DFT results

We ran DFT-PBEsol on wurtzite Ga0.75Sc0.25N containing 4.17 at.% lutetium relative to total cations (stress-free, one quasi-random Ga34Sc12Lu2N48 cell, single domain) (remark: the same calculation in r2SCAN+rVV10 missed its lab check) and found that its piezoelectric coefficient d33 is 11.4 pm/V, its piezoelectric coefficient d31 is -4.5 pm/V, its piezoelectric coefficient d15 is -3.7 pm/V and its clamped-film piezoelectric coefficient d33,f along c is 6.90 pm/V. We ran LAK on LuAg2 (I4/mmm) (r2SCAN structure) and found that its vF (Fermi-surface average) is 8.36 ×10⁵ m/s. When gaseous TaCl3(NH2) (name: amidotrichlorotantalum) is calculated with ωB97M-V without VV10//ωB97X-D3(BJ) (remark: not checked against measurements), the mean static electronic polarizability ⟨α⟩ is 14.1 Å3. We ran optB88-vdW//r²SCAN+rVV10 on ethanol adsorbed on clean Pt(111) (1.07 nm² cell) (remark: not checked against measurements; its electronic state is in doubt) and found that its adsorption energy for molecular (undissociated) adsorption, negative if favorable is -0.70 eV.